Computed values

Formula	Case	Functional	Remark	Thermochemical reaction threshold ΔE(0 K) [eV]
SiHClBr⁺ formation from gas-phase SiHFClBr (e⁻ + SiHFClBr → SiHClBr⁺ + F + 2e⁻)	-	PBE0-D3(BJ)//ωB97X-D3(BJ)	not checked against measurements	14.10
GeCl2⁻ formation through loss of neutral C2H4 in DEA to gaseous GeCl2(C2H4)	-	PBE0-D3(BJ)//ωB97X-D3(BJ)	not checked against measurements	-1.16
polar dissociation of an isolated CHF2CF2 molecule to C2HF3⁺ and F⁻ by electron impact	parent molecule: 1,1,2,2-tetrafluoroethyl radical	CCSD(T)//ωB97X-D3(BJ)	not checked against measurements	9.23
gas-phase dissociative electron attachment e⁻ + In(tBu)2 → In(tBu)⁻ + tBu	-	r2SCAN-D4//ωB97X-D3(BJ)	not checked against measurements	0.17
polar dissociation of an isolated SbI3 molecule to SbI2⁺ and I⁻ by electron impact	-	ωB97M-V//ωB97X-D3(BJ)	not checked against measurements	6.89
gas-phase dissociative ionization e⁻ + Ni(CO)(PMe3) → Ni(CO) + PMe3⁺ + 2 e⁻	-	B2GP-PLYP-D3(BJ)//ωB97X-D3(BJ)	not checked against measurements	9.87
dissociative electron ionisation of an isolated BCl2(O2CH) molecule into BCl2⁺, neutral O2CH and 2 outgoing electrons	-	ωB97M-V//ωB97X-D3(BJ)	not checked against measurements	12.91
GeH2Cl⁺ formation from gas-phase GeH3Cl (e⁻ + GeH3Cl → GeH2Cl⁺ + H + 2e⁻)	-	CCSD(T)//ωB97X-D3(BJ)	not checked against measurements	11.53
the gas-phase dissociative electron attachment e⁻ + ZrCp2Me2 → ZrCpMe2 + Cp⁻	-	r2SCAN-D4//ωB97X-D3(BJ)	not checked against measurements	2.43
gas-phase ion-pair formation e⁻ + Co(C2Me2)(CO)(NO) → Co(CO)(NO)⁻ + MeC≡CMe⁺ + e⁻	C2Me2: 2-butyne	PBE0-D3(BJ)//ωB97X-D3(BJ)	not checked against measurements	9.30
polar dissociation of an isolated SiF2ClBr molecule to SiFClBr⁺ and F⁻ by electron impact	-	B2GP-PLYP-D3(BJ)//ωB97X-D3(BJ)	not checked against measurements	11.26
polar dissociation of an isolated PO2Cl molecule to POCl⁺ and O⁻ by electron impact	-	r2SCAN-D4//ωB97X-D3(BJ)	not checked against measurements	14.31
gas-phase dissociative electron attachment e⁻ + HfCl3(OtBu) → HfCl2(OtBu)⁻ + Cl	-	r2SCAN-D4//ωB97X-D3(BJ)	not checked against measurements	4.57
loss of neutral OH on electron ionization of gas-phase Cd(OH) to leave Cd⁺ and 2 free electrons	-	ωB97M-V//ωB97X-D3(BJ)	not checked against measurements	10.20
the gas-phase dissociative ionization e⁻ + MgEtCl → MgCl + C2H5⁺ + 2 e⁻	-	PBE0-D3(BJ)//ωB97X-D3(BJ)	not checked against measurements	10.40
Sb(OH)⁺ formation from gas-phase SbO(OH) (e⁻ + SbO(OH) → Sb(OH)⁺ + O + 2e⁻)	-	ωB97M-V//ωB97X-D3(BJ)	not checked against measurements	12.64
gas-phase dissociative electron attachment e⁻ + SiCpF2 → SiCpF⁻ (rearranged) + F	-	ωB97M-V//ωB97X-D3(BJ)	not checked against measurements	4.16
polar dissociation of an isolated WBr4 molecule to WBr3⁺ and Br⁻ by electron impact	-	PBE0-D3(BJ)//ωB97X-D3(BJ)	not checked against measurements; a ground state's spin is unsure	8.00
gas-phase ion-pair formation e⁻ + CuF(vtms) → Cu(vtms)⁺ (rearranged) + F⁻ + e⁻	vtms: vinyltrimethylsilane	PBE0-D3(BJ)//ωB97X-D3(BJ)	not checked against measurements	7.79
gas-phase ion-pair formation e⁻ + Ru(CO)4(CNMe) → Ru(CO)3(CNMe)⁻ + CO⁺ + e⁻	CNMe: methyl isocyanide	PBE0-D3(BJ)//ωB97X-D3(BJ)	not checked against measurements	14.10
gas-phase dissociative electron attachment e⁻ + Co(allyl)(CO)2 → Co(CO)2⁻ + allyl	-	B2GP-PLYP-D3(BJ)//ωB97X-D3(BJ)	not checked against measurements; the double hybrid and the other functionals disagree; a ground state's spin is unsure	3.36
the gas-phase ion-pair formation e⁻ + Si(OEt)3 → Si(OEt)2⁻ + OEt⁺ (rearranged) + e⁻	-	B2GP-PLYP-D3(BJ)//ωB97X-D3(BJ)	not checked against measurements	9.41
Mo(CO)5⁻ formation through loss of neutral N2 in DEA to gaseous Mo(CO)5(N2)	-	PBE0-D3(BJ)//ωB97X-D3(BJ)	not checked against measurements	-1.13
gas-phase dissociative electron attachment e⁻ + BMe(NMe2)2 → BMe(NMe2) + NMe2⁻	-	PBE0-D3(BJ)//ωB97X-D3(BJ)	not checked against measurements	4.05